Computed values

- WSi [P4/nmm, No. 129], (110) slab, slab thickness = 11.2 Å: HSE06 density of states within about 0.2 eV of the Fermi level 0.302 states/eV per atom
- BaCu₂Al [Pmmn, No. 59], (010) slab, slab thickness = 3.5 Å: PBEsol work function 3.62 eV
- ordered Mg₂.₅Zn₀.₅Ga₂ [P4/mmm, No. 123], (110) slab, slab thickness = 9.3 Å: PBEsol density of states within about 0.2 eV of the Fermi level 0.406 states/eV per atom
- Sr2Pt4NiSi3 [P-4m2], neutral Si vacancy (4-fold site), 30-atom cell: HSE06 density of states within about 0.4 eV of the Fermi level 0.432 states/eV per atom
- GaPTe₂Se₂ [P1, No. 1]: HSE06 mean electron effective mass 0.63 electron masses
- Cr2PdTe6, neutral Cr vacancy in a sheet, 36-atom cell, from the pure elements: r²SCAN formation energy 2.53 eV
- Ti₃N [R-3c, No. 167], (10-10) slab, slab thickness = 7.3 Å: PBEsol surface energy 2.58 J/m²
- CaCu₃Si₃GeO₁₂ [R-3, No. 148]: r²SCAN+rVV10 formation energy -2.16 eV per atom
- ordered Ge₀.₅Si₀.₅O₂ [Pc, No. 7], (010) slab, slab thickness = 7.1 Å: PBEsol surface energy 1.52 J/m²
- A15 Nb3Sn [Pm-3n], As substituting for Nb, 1 in 24: HSE06 density of states within about 0.4 eV of the Fermi level 0.678 states/eV per atom
- Ta3Al [Pm-3n], Zr substituting for Ta, 1 in 24: PBEsol substitution energy 0.12 eV
- HfAu₅Zn₄ [P4/mmm, No. 123], (110) slab, slab thickness = 6.6 Å: HSE06 (remark: doubtful) density of states within about 0.2 eV of the Fermi level 0.398 states/eV per atom
- europium [P6₃/mmc, No. 194]: r²SCAN computed band gap 0.00 eV [expt.: Eu (phase not stated): band gap 0 eV (metallic, no gap)]
- ScIrO4 [P21/c], (001) surface, 10.5 Å film: HSE06 ionization potential 6.16 eV
- GaBiV₂O₈ [P-1, No. 2]: r²SCAN volume 11.7 Å³ per atom
- Tl₂Sn₂S₃ [C2/c, No. 15], In atom occupying a Sn lattice site (In_Sn), 1/8 substitution: HSE06 (remark: doubtful: it includes the strain energy of another functional's geometry) substitution energy 0.43 eV
- Mg₃Y₃CuGe₂ [P-62m, No. 189], (10-10) slab, slab thickness = 6.2 Å: HSE06 work function 3.09 eV
- tristrontium diarsenide [P-3m1, No. 164], C atom occupying an As lattice site (C_As), 1/12 substitution: HSE06 computed gap between filled and empty levels 1.265 eV, net spin moment of the cell 1 μB, largest spin moment on one atom 0.363 μB
- Pd₃AgZn [C2/m, No. 12]: PBEsol formation energy -0.27 eV per atom
- VCr₃Mo₂Ge₂ [C2, No. 5]: PBEsol volume 12.9 Å³ per atom
- BaCuAs [I4₁md, No. 109], (110) slab, slab thickness = 6.2 Å: PBEsol electron affinity 2.48 eV
- PtBiSe [P2₁3, No. 198]: PET-MAD-S 1.6 (machine-learned potential) formation energy -0.39 eV per atom
- Mg₃Y₃Au₂Ga [P-62m, No. 189]: MS-PBEl (remark: doubtful: it includes the strain energy of another functional's geometry) formation energy -0.67 eV per atom
- cobalt distannide [I4/mcm, No. 140], (101) slab, slab thickness = 8.2 Å: PBEsol mean distance to the nearest neighbour 2.580 Å, distance between the film's outermost nuclei 6.793 Å, shortest distance between two atoms 2.523 Å